Computed values

Crystal; Space group; Case; Functional; Remark; Result
polar o-ZrO₂ with 6.25% of the cations replaced by Y and 1.56% of the O sites left vacant as compensation; -; (001) film, in-plane biaxial strain 0%, a single quasi-random Zr₃₀Y₂O₆₃ configuration, best (lowest) unconstrained path found for reversing P in 32 f.u.; PBEsol; not checked against measurements; switching barrier 27.7 meV per formula unit
amorphous TiO₂ with one added Li atom; -; defect charge +1, ensemble average over cells; PBEsol on r²SCAN geometries; "not checked against measurements; a learned potential made the glass"; barrier to migrate 10 Å from its lowest site 1.22 eV
clean Mo(110) surface; -; "C atom (bonded to H and 2 C, and to 2 Mo of the surface; one of 2 alike) of intact adsorbed (2,4-dimethylpentadienyl)(ethylcyclopentadienyl)ruthenium, areal coverage of 0.89 per square nanometer"; r²SCAN+rVV10; partly dissociated, with a bond stretched by over 18%; "bond length C-H 1.13 Å; shortest bond length C-C 1.49 Å; longest bond length C-C 1.52 Å; shortest bond length C-Mo (to the surface) 2.27 Å; longest bond length C-Mo (to the surface) 2.45 Å; height above the adsorbate-free surface's top heavy atom 1.9 Å"
Pca2₁ HfO₂ with Zr on 50% of cation sites, the dopants filling neighbouring cation planes one after another along b; -; Hf₁₆Zr₁₆O₆₄ cell at zero stress, coherent polarization reversal along the Pbcm pathway, O ions moving across the cation planes; PBEsol; "the same calculation in r2SCAN+rVV10 missed its lab check; real films switch at far lower fields"; "intrinsic coercive field from the path's steepest slope (forward) 16.3 MV/cm; intrinsic coercive field from the path's steepest slope (backward) 16.2 MV/cm"
gas-phase reaction e + SiH₃Cl → SiH₂Cl + H⁺ + 2e; -; -; PBE0-D3(BJ)//ωB97X-D3(BJ); not checked against measurements; thermochemical threshold energy at 0 K 17.32 eV
SiON wet-etch step in which F⁻ cleaves the Si-N bond of the model cluster Si(NHSiH₃)(OSiH₃)(OH)-NHSiH₃ in water; -; 3 extra explicit H2O, [etchant] = 1 M, associative pathway; r²SCAN-D4/SMD//B3LYP-D4; this method missed its lab check; Gibbs energy of the product complex relative to the separated reactants (25 °C) -6.1 kJ/mol
In_Si in TiSi₂(111) (C54 phase, Si termination, depth 3.1 Å); -; indices refer to a cell with a < b < c; rev-vdW-DF2; the clean surface is partly reconstructed; "height of In above the clean surface's top atoms -3.03 Å; displacement of In from the lattice site 0.09 Å; distance from In to the nearest Si 2.66 Å; distance from In to the nearest Ti 2.70 Å; Bader charge of In -0.13 e; largest displacement of a host atom 0.22 Å"
a-In–Ga–Zn–O with cation ratio In:Ga:Zn = 3:2:1; -; "In atom (neighbours O at 2.06, 2.08, 2.12, 2.54 and 2.54 Å; H at 1.74 Å; nearest metal Zn at 3.03 Å; 1.74 Å from the defect) at interstitial H (charge -1; as H on metal; nearest metals In at 1.7 Å, In at 2.0 Å, Ga at 2.6 Å, Ga at 2.7 Å and Ga at 3.5 Å)"; r2SCAN; "not checked against measurements; a learned potential made the glass; usually not the lowest form at this charge; without the cell's charged background, about 0.2 eV higher per unit of positive charge; with the core hole its sign may differ"; "initial-state In 1s binding-energy shift (relative to its element's mean in the defect-free film) -0.34 eV; initial-state In 1s binding-energy shift (relative to the same atom without the defect) 0.05 eV"
polar orthorhombic (Pca21) HfO₂ with Si on 6.25% of the cation sites; -; fully relaxed, single Hf₃₀Si₂O₆₄ SQS; PBEsol; not checked against measurements; "lattice constant a 5.265 Å; lattice constant b 4.988 Å; lattice constant c 5.015 Å"
Cl substituting for Co at the Σ9 (221)[1-10] symmetric tilt grain boundary in fluorite CoSi2; -; one solute atom per 1.27 nm²; RPBE; not checked against measurements; Rice-Wang change in the work of separation per solute atom (negative if embrittling) (solute at its most stable site on either fracture surface) -3.93 eV
a-In–Ga–Zn–O with cation ratio In:Ga:Zn = 1:4:1; -; "Ga atom (bonded to 4 O; 3.37 Å from the defect) at an O vacancy holding one H (charge -1; as H on metal; the missing O was bonded to 3 Ga; nearest metals Ga at 1.5 Å, Ga at 1.6 Å, Ga at 2.1 Å, Ga at 2.7 Å and Ga at 3.4 Å)"; HSE06 on r²SCAN geometries; "such values missed their lab check; a learned potential made the glass; metals trap two of the electrons, and in HSE06 such forms are almost never as stable as charge +1"; quadrupole coupling C_Q of ⁷¹Ga -18.5 MHz
c-indium(III) oxide; -; Co at an interstitial site (Coᵢ); r²SCAN with HSE06 band edges; "a lower state may be missing; a charge may not be stable; the carriers may be the host's own; a further charge may be stable"; highest stable charge 4 e
monoclinic HfO2(010) between Mo(110) electrodes with 5.6 more O per nm²; -; "O atom (bonded to 2 Hf at 2.01 to 2.16 Å and 1 Mo at 2.14 Å; 2.1 Å into the monoclinic HfO2(010) from the electrode's outer plane) in a stack"; r²SCAN ΔSCF; "atoms' shifts narrowly missed their lab check; one small model of the interface; the shift's zero is unsure by a few tenths of an eV"; core-level O 1s binding-energy shift (relative to the mean line 3 to 5.5 Å from the metal in the monoclinic HfO2(010)) -1.05 eV
gas-phase dissociative electron attachment e⁻ + Hdmpd → (CH3)2CCHCCH2⁻ + CH3; -; parent molecule: 2,4-dimethyl-1,3-pentadiene; CCSD(T)//ωB97X-D3(BJ); not checked against measurements; thermochemical threshold energy at 0 K 3.11 eV
wurtzite cadmium sulphide; P6₃mc; N at the S position (NS); r²SCAN+rVV10; this charge state isn't settled; "Bader charge of the N atom (defect charge +3) -1.10 e; Bader charge of the N atom (defect charge +2) -1.17 e; Bader charge of the N atom (defect charge 0) -1.20 e; Bader charge of the N atom (defect charge -1) -1.36 e"
CCCC* on Al-terminated Al₃Ti(110); -; -; rev-vdW-DF2; -; "shortest bond from adsorbate C to surface Al 1.96 Å; shortest bond from adsorbate C to surface Ti 2.15 Å; longest C-C bond length within the adsorbate 1.45 Å"
the aqueous cleavage of the Si-N bond of Si(NHSiH3)2(NH2)-NH2 (a cluster model of silicon nitride) by OH⁻; -; 3 further explicit waters, etchant at 1 mol/L, associative path; PBE0-D3(BJ)/SMD//B3LYP-D4; "this method missed its lab check; ωB97M-V's Si-N barriers are far below those from measured etch rates"; "Gibbs energy barrier at 25 °C (largest rise from the reactants or any minimum reached first) 62.4 kJ/mol; log10 of the Eyring rate per bond in s⁻¹ (25 °C, 1 mol/L of etchant) 1.9"
phosphosilicate glass with one P to eight Si (modelled as Si32P4O74); -; reaction Si-O + HCl → Si-Cl + H-O of one molecule with one Si-O bond, at one 1.62 Å bond picked as typical, with the attacked Si bonded to 4 O, and the leaving O to 2 Si at an angle of 141° to the bond; r²SCAN+rVV10; "barely checked against measurements; the glass is a bond-switching model; other bonds change too; probably about 0.2 eV too low, to judge by coupled cluster on molecules; the highest of 2 saddles"; "transition-state energy (relative to the free gas and the empty glass) 1.54 eV; activation barrier (from the molecule's lowest state beside the bond) 1.46 eV"
monoclinic HfO2; P21/c; W on Hf's site, charge +2, no free-carrier scattering, averaged over directions; HSE06 (partly with r²SCAN force constants) + T-matrix and Boltzmann transport; "the same calculation in r2SCAN missed its lab check on dopants that give free carriers; the defect's scattering is probably a little low; the change in the bonds probably reaches beyond the atoms calculated; the host's anharmonic force constants fit less well than usual"; threshold defect concentration (lowering the lattice thermal conductivity at 300 K by 10%) 1.3e+20 cm⁻³
aqueous oxidation of the Ge-Ge bond of GeH2(GeH3)-GeH3 (a cluster model of germanium) by H2O2 with H3O⁺; -; extra explicit H2O: 3, etchant: 1 M and preassociated, oxidation: single-step; PBE0-D3(BJ)/SMD//B3LYP-D4; this method missed its lab check; "Gibbs energy of the reactant complex relative to the separated reactants (25 °C) 15.5 kJ/mol; Gibbs energy of the transition state relative to the separated reactants (2 Ge-O bonds form, Ge-Ge breaks, O-O breaks and H transfer, 25 °C) 127.9 kJ/mol; Gibbs energy of the product complex relative to the separated reactants (25 °C) -334.4 kJ/mol"
unsupported 10-cation-layer slab model of the rutile (P42/mnm) TiO₂ (001) surface; -; 2×2 supercell, 4 × (NH substituted for O) per 84 Å² cell on each surface; one-shot HSE06 on r²SCAN+rVV10 orbitals and geometries; "not checked against measurements; sensitive to the arrangement of H; one-shot gaps come out too wide in this compound; the k-mesh can miss a band edge"; "electron affinity (mean of both faces) 2.50 eV; theoretical band gap (counting any surface states) 3.61 eV"
methylated a-SiO₂ representing SiOCH, with surface densities of 2.8 nm⁻² for Si-CH₃ and 1.4 nm⁻² for OH; -; "reaction PhSH → SPh* + H* (by S-H scission, opening one of the surface's Si-O bonds; PhSH = benzenethiol), lateral cell area: 1.45 nm²"; r²SCAN+rVV10; "this method missed its lab check on barriers; one patch of a glass that a learned potential made; the saddle may be that of another motion; the slab may have a lower form"; "activation barrier (from the adsorbed state) 2.21 eV; transition-state energy (relative to the separated reactants) 1.41 eV"
face-centered cubic gold; -; substitutional vanadium atom next to a lattice vacancy, lowest-energy state along the hop path; r2SCAN; "a doubtful electronic state; the same calculation in PBEsol missed its lab check"; "lowest principal value of the elastic dipole (positive if it expands the crystal) -9.3 eV; middle principal value of the elastic dipole (positive if it expands the crystal) -9.0 eV; highest principal value of the elastic dipole (positive if it expands the crystal) -9.0 eV"
the reaction SiI4* → SiI3* + I* on Si-terminated ZrSi2(021) (axes c < a < b); -; -; optB88-vdW//rev-vdW-DF2; "the same calculation in rev-vdW-DF2 missed its lab check; the barrier may be far too high, as the path may not begin at the reactant's lowest pose; it probably has a faster way to split; no saddle, as the path falls straight to the products"; "energy of the proposed path's top above the adsorbed reactant 0.53 eV; energy of the proposed path's top relative to the gas-phase reactant -1.12 eV"